Computed values

r²SCAN+U run on K2NiF4-type CoLaO₄Sr (space group I4mm, No. 107), at T = 600 K finished: cubic forces at classical thermal displacements percent of harmonic = 19, four phonon percent of heat carrying phonons scattering = 10, tunnelling percent of conductivity = 13